DFT results

PBEsol predicts that HgAl4As4S [R3m] (cell parameters taken from HgGa4As4S) has a computed band gap E_g of 1.14 eV.

MN15-L gives Hf2ZrN [Immm] a N(E) within ~0.2 eV of E_F of 0.635 states/eV per atom and an average Fermi velocity of 3.218 10⁵ m/s.

WC gives WAl5 [P6322] a N(E) within ~0.4 eV of E_F of 0.185 states/eV per atom.

PBEsol gives LaIrCu [P-6m2] a θ_D from the mean sound velocity of 184.0 K.

HISS predicts that Ba2CaSbBr2Cl [P4/mmm] has a K_0 of 27 GPa.

PET-OMat-S+D3(BJ) (machine-learned potential) predicts that PtSeSO8 [Cm] (+1.6% biaxial (010) strain at constant perpendicular cell length) (remark: without LO-TO splitting) has a top zone-centre optical mode of 1266 1/cm.

HSE06 gives Ta2CoAl3 [R-3m] (+0.5% [11-20] uniaxial strain) a N(E) within ~0.2 eV of E_F of 0.549 states/eV per atom, an E_strain of 0.264 meV per atom and a uniaxial tensile stress (negative in compression) of 1.180 GPa.

r2SCAN gives PtAg3 [Pm-3m] (P = 2 GPa) a computed band gap E_g of 0.00 eV.